First-principles data

With r2SCAN+U, we obtain for Ca3Fe2Hf2SiO12 (space group I41/acd) an O 2p orbital occupancy per atom of 5.2 and an occupied O 2p band center relative to the valence band maximum of -2.33 eV.
Calculations on AlV (space group Cmmm) with DFT (r2SCAN) yield a formation enthalpy of -0.31 eV atom⁻¹.
Calculations on B2CaNRh2 (space group I4/mmm) with DFT (r2SCAN) yield a bare plasma frequency ωpl of 4.82 eV, an rms electron group velocity at EF of 6.45 ×10⁵ m/s, a product of resistivity and mean free path of 15.3 ×10⁻¹⁶ Ω m², a min. plasma freq. of 2.95 eV, a ħω_p (max) of 5.52 eV and a ρ × λ (best axis) of 12.0 ×10⁻¹⁶ Ω m².
With hybrid DFT (HSE06), we obtain for Cd2F8Rh (space group C2/m) a magnitude of the largest Rh magnetic moment within atomic spheres of 0.60 Bohr magnetons.
With DFT (r2SCAN), we obtain for B2CCo2Pr (space group I4/mmm) a principal component of the electric field gradient at the cobalt site of 5.07 ×10²¹ V/m², a cobalt electric field gradient (EFG) asymmetry parameter of 0.00, a Co quadrupolar coupling magnitude of 51.5 MHz, a highest Co NQR frequency of 11.0 MHz, a principal component of the electric field gradient at the boron site of -1.08 ×10²¹ V/m² and a boron electric field gradient (EFG) asymmetry parameter of 0.00.
With DFT (r2SCAN), we obtain for AlPd8Sb2 (space group C2/m) a theoretical band gap with SOC of 0.00 eV.
Calculations on Al3Ti6W (space group P2_1/m) with DFT (r2SCAN) yield a Ti 3d orbital occupancy per atom of 2.9, a mean energy of the filled titanium 3d states measured from the Fermi level of -1.44 eV, a W 5d orbital occupancy per atom of 5.2, a mean energy of the filled tungsten 5d states measured from the Fermi level of -1.78 eV, an Al 3p orbital occupancy per atom of 2.5 and a mean energy of the filled aluminum 3p states measured from the Fermi level of -2.60 eV.
Calculations on Pt5Sn5Ta4 (space group I-4) with DFT (r2SCAN) yield a theoretical smallest direct gap of 1.58 eV and a theoretical band gap with SOC of 1.13 eV.